| Compound | Symmetry | Case | Method | Remark | Result |
|---|---|---|---|---|---|
| L21 ZnNi₂Ge | - | structure optimized with r2SCAN | r²SCAN + spin-orbit coupling + Boltzmann transport with a constant mean free path | the same calculation in r2SCAN missed its lab check | weak-field ordinary Hall coefficient at 295 K 0.502 ×10⁻¹⁰ m³/C |
| oxygen-deficient wurtzite Zn₀.₆₇Mg₀.₃₃O (4.17% of O sites vacant, no charge compensation) | - | 0 GPa, Zn₃₂Mg₁₆O₄₆ quasirandom supercell, single configuration, one polar domain | r²SCAN+rVV10 | - | frozen-ion piezoelectric constant e33 -0.48 C/m2; e33, ionic part 1.91 C/m2; clamped-ion C33 289 GPa |
| formation of CH₃* and OH* from CH₃OH* on rhodium (111) precovered with CO at an areal density of 9.9 × 10¹⁴ cm⁻² | - | 1.01 nm² surface supercell | optB88-vdW//rev-vdW-DF2 | not checked against measurements | reaction energy relative to isolated adsorbed species, without coadsorbate interactions 0.60 eV |
| orthorhombic CuHf₂Si₄ | Cmcm, #63 | r2SCAN-relaxed structure, c < a < b | r²SCAN + Boltzmann transport with a constant mean free path | not checked against measurements | Δρ⊥/ρ0 (orbital, averaged over three axes, Bλ = 100 T·nm) 3.4 %; Δρ⊥/ρ0 (orbital, averaged over three axes, Bλ = 1000 T·nm) 90 %; orbital LMR at B × MFP = 100 T nm (mean of three axes) 1.5 %; orbital LMR at B × MFP = 1000 T nm (mean of three axes) 22 % |
| gas-phase ion-pair formation e⁻ + n-C4H10 → nPr⁺ (rearranged) + CH3⁻ + e⁻ | - | parent molecule: butane | r²SCAN-D4//ωB97X-D3(BJ) | not checked against measurements | 0 K thermochemical threshold energy 10.76 eV |
| amorphous SiO2 with 4.1 OH per nm² | - | reaction [C4H12NSi]* + Mo(PhEt)2 → [C4H12NSi]Mo(PhEt)* + PhEt (Mo(PhEt)2 = bis(ethylbenzene)molybdenum) at a full inhibitor layer of bis(dimethylamino)dimethylsilane (bound by SiMe2(NMe2)2 + H* → SiC4H12N* + C2H7N; 2.1 per nm²), 1.45 nm² cell, gas at 10 Pa | transition-state theory on optB88-vdW//r²SCAN+rVV10 | not checked against measurements; from a constrained structure, not a true saddle; one patch of a glass that a learned potential made; the slab has a lower form; with estimated vibrations | activation energy of the reaction from the adsorbed state, from the local Arrhenius slope at 250 °C 1.96 eV; log10[k(250 °C)/s⁻¹] for the adsorbed precursor state reacting -6.1; log10 of the reaction probability per surface collision at 250 °C -17.9 |
| one F atom replacing one O atom in amorphous In-Ga oxide (In:Ga atomic ratio 3:1) | - | - | HSE06 (relaxed in HSE06) | a learned potential made the glass; not checked against measurements; the sites that gave a value needn't be typical | standard deviation over sites of the reaction energy for filling the O vacancy from ½F₂ (charge 0 when empty, +1 when filled, Fermi level at the CBM) 0.36 eV |
| Al(C₂H₅)Cl₂ adsorbed on the Al/Rh-terminated RhAl(110) surface | - | - | rev-vdW-DF2 | - | longest Al-Cl bond length in the adsorbate 2.55 angstrom |
| InGaZnO₄ in the amorphous phase | - | O atom (neighbours Ga at 1.80 Å (which has 4 O), Zn at 1.91 Å (4 O), In at 2.18 Å (5 O)), defect-free, melt-quenched sample 1 | r2SCAN meta-GGA | not checked against measurements; a learned potential made the glass | initial-state chemical shift of the O 1s binding energy from its mean in the defect-free film 0.00 eV |
| diffusion of the Sc self-interstitial along the Σ5 (210)[001] symmetric tilt grain boundary in L12 Al3Sc | - | - | RPBE | not checked against measurements; the defect's lowest form includes an antisite, and might come apart; a path might leave an antisite behind | migration energy along [001] 1.69 eV |
| amorphous indium gallium zinc oxide with an atomic ratio of In:Ga:Zn = 3:1:1 | - | O atom (bonded to 3 In and 1 Ga; 2.88 Å from the defect) at interstitial H (charge +1; as a hydroxyl; nearest metals In at 2.4 Å, In at 2.8 Å, Zn at 2.8 Å, In at 2.8 Å and In at 2.9 Å) | LAK on r²SCAN geometries | such values missed their lab check; a learned potential made the glass; the sign means little, as η is near 1 | ¹⁷O QCC (C_Q) 2.40 MHz |
| gaseous Zn(OMe)2 | - | name: dimethoxozinc | PBE0-D3(BJ)//ωB97X-D3(BJ) | not checked against measurements | vertical IE 9.40 eV; adiabatic ionisation energy 9.18 eV; adiabatic electron affinity (AEA) 0.46 eV; vertical detachment energy of the anion 1.69 eV |
| pre-reaction complex of the gas-phase ligand exchange IrCl₃ + BH₃ → IrHCl₂ + BH₂Cl | - | triplet multiplicity | PBE0-D3(BJ)//ωB97X-D3(BJ) | not checked against measurements; strong spin-orbit coupling is left out | enthalpy minus the summed enthalpies of the isolated reactants, all at 298 K -140.4 kJ/mol |
| 4H-SiC | P63mc | interstitial N next to interstitial O, 4H polytype, charge +2, spin 1/2, about Cs symmetry, nucleus: Si with 1 N at 1.68 Å, 1 O at 1.74 Å and 2 C at 1.77 Å, 1.68 Å from the atom with the most spin | PBEsol on HSE06 geometries | the isotropic part lacks core polarization | ²⁹Si Fermi contact term 11.9 MHz; anisotropic ²⁹Si hyperfine constant b (A∥ = a + 2b) -0.29 MHz |
| clean (0001) facet of Ru | - | reaction CoCp2 → Co(C5H5)* + C5H5* (CoCp2 = bis(cyclopentadienyl)cobalt), 1.01 nm² slab cell, gas phase at 10 Pa | transition-state theory on optB88-vdW//r²SCAN+rVV10 | r2SCAN+rVV10 missed its lab check on sticking probabilities; a higher saddle may lie on the way; an unconfirmed saddle; with estimated vibrations | log10[k(250 °C)/s⁻¹] for the adsorbed precursor state reacting 6.4 |
| Mo on Zr's site in amorphous Zr41Si11N48 | - | mean over sites | r2SCAN meta-GGA | a learned potential made the glass | q_Bader(Mo) 1.44 e; Bader volume of Mo 13.8 Å^3; atomic magnetic moment of Mo 0.0 μ_B; separation of the molybdenum atom from its closest neighbor 1.97 angstrom |
| amorphous SiC:H dielectric whose H atomic fraction is 42% (represented by Si₄₀C₄₄H₆₀) | - | reaction Si-Si + HF → Si-F + H-Si of one molecule with one Si-Si bond, at one 2.4 Å bond picked for a low transition state, with the attacked Si bonded to 3 C and 1 Si, and the leaving Si to 3 C and 1 Si at angles of 96°, 101° and 118° to the bond, with the molecule beside it, before it reacts | r²SCAN+rVV10 | the glass is a bond-switching model | Si(attacked)–Si(leaving) distance 2.40 angstrom; distance between the attacked Si and the F of the molecule 4.24 angstrom; d(F_molecule–H_transferred) 0.95 angstrom; distance between the leaving-group silicon and the transferring hydrogen 5.45 angstrom |
| gas-phase reaction Hf(SH)4 → Hf(SH)3 + SH | - | - | a collision-limit estimate on r²SCAN-D4//PBE0-D3(BJ) | not checked against measurements | log10 of an upper bound on the high-pressure rate constant in s⁻¹ at 200 °C -24.9; log10 of an upper bound on the high-pressure rate constant in s⁻¹ at 300 °C -17.3; log10 of an upper bound on the high-pressure rate constant in s⁻¹ at 400 °C -12.0 |
| an isolated pair of neutral Se and Ta atoms | - | lowest electronic state found, relative to the separate atoms | scalar-relativistic r²SCAN | not checked against measurements | pair potential V(r) at r = 0.8 Å 498.9 eV; pair potential V(r) at r = 0.9 Å 306.5 eV |
| gaseous CoCp(CO)(NH3) | - | name: ammine(carbonyl)(cyclopentadienyl)cobalt | ωB97M-V//ωB97X-D3(BJ) | a ground state's spin is unsure | GS spin multiplicity 3 |
| an isolated pair of neutral Nb and Ir atoms | - | lowest electronic state found, relative to the separate atoms | scalar-relativistic r²SCAN | not checked against measurements | pair potential V(r) at r = 0.8 Å 651.8 eV; pair potential V(r) at r = 0.9 Å 385.5 eV; pair potential V(r) at r = 1 Å 229.9 eV |
| the reaction NO* → N* + O* on Si-terminated tetragonal WSi2(112) | - | - | harmonic transition-state theory on optB88-vdW//rev-vdW-DF2 | the same calculation in rev-vdW-DF2 missed its lab check on barriers; the surface itself rearranges | 200 °C forward rate constant, log10(k/s⁻¹) 11.8; 300 °C forward rate constant, log10(k/s⁻¹) 12.1; 400 °C forward rate constant, log10(k/s⁻¹) 12.3; log10(k_rev/s⁻¹) at 300 °C, per site at unit coverages -11.5 |
| the gas-phase dissociation CHClBr2 → CClBr2 + H | - | - | PBE0-D3(BJ)//ωB97X-D3(BJ) | not checked against measurements | bond dissociation energy D_0 3.76 eV |
| Cu at the Σ17 (530)[001] symmetric tilt grain boundary in bcc Mo | - | one solute atom per 0.87 nm² | DFT (PBEsol) | only its sign in r2SCAN was checked against measurements | Rice-Wang change in cleavage work per impurity atom (negative when embrittling), impurity at its minimum-energy site on either cleaved surface -0.82 eV |
| rutile TiO₂ with 1 Ti replaced by Sr and 2 O by F in a supercell of 16 formula units | - | most stable of the configurations tested, unstressed P1 structure, axes as in ideal rutile with a ≤ b | DFT-LDA | the same calculation in r2SCAN+rVV10 missed its lab check; the rutile cell can't hold a distortion that may lower it; the cell is polar, so this may be a frozen ferroelectric's response; undoped rutile TiO2 comes out much too soft | wavenumber of the soft transverse optical phonon polarised along a 49 cm^-1; soft-mode wavenumber along b 49 cm^-1; wavenumber of the soft transverse optical phonon polarised along c 66 cm^-1; soft-mode fraction of the ionic dielectric tensor component ε_ion,aa 0.42; ratio of the soft-mode dielectric strength to the ionic permittivity along b 0.41; soft-mode share of the c-axis lattice permittivity 0.45 |
| aqueous-phase [VO(O₂)(H₂O)₄]+ | - | distorted pentagonal bipyramidal, singlet, ligand bound by 2 O; ligand, in any protonation state: peroxide | B3LYP-D4/C-PCM with no outer waters | - | maximum harmonic vibrational wavenumber 3827 cm^-1 |
| gaseous Ti(NH2)3(NMe2)⁻ | - | doublet, anion of: triamido(dimethylamido)titanium | ωB97X-D3(BJ) | - | zero-point energy 4.156 eV |
| gaseous Pd(OH)⁺ | - | triplet, cation of: hydroxopalladium | ωB97X-D3(BJ) | - | distance between Pd and O 1.882 angstrom |
| amorphous In-Ga-Zn oxide (In:Ga:Zn = 1:3:2) | - | Ga atom (bonded to 4 O; 3.12 Å from the defect) at an O vacancy holding one H (charge +1; as H on metal; the missing O was bonded to 1 In and 2 Ga; nearest metals Ga at 1.8 Å, In at 2.1 Å, Ga at 2.8 Å, Ga at 3.2 Å and Ga at 3.2 Å) | LAK on r²SCAN geometries | such values missed their lab check; a learned potential made the glass | nuclear quadrupole coupling constant C_Q of ⁷¹Ga 17.3 MHz |
| gas-phase dissociative electron attachment e⁻ + IrMeF2 → IrMeF + F⁻ | - | - | PBE0-D3(BJ)//ωB97X-D3(BJ) | not checked against measurements; a ground state's spin is unsure | 0 K thermochemical threshold energy 1.30 eV |
| zinc oxide (ZnO) | - | silicon–vacancy defect pair (Si_{Zn}–V_{Zn}), charge +2, spin 1, about Cs symmetry, nucleus: O with 3 Zn at 1.88 to 1.92 Å, 3.44 Å from the atom with the most spin | r²SCAN on HSE06 geometries | - | electric quadrupole interaction constant eQV_zz/h of O-17 1.42 MHz; local spin population from Voronoi analysis 0.123 electrons |
| cubic gallium phosphide (GaP) | F4̄3m, #216 | extrinsic SF on (111) | HSE06 on r²SCAN geometries | - | −eΔφ across the fault, going toward the cation face (φ = electrostatic potential) 0.000 eV |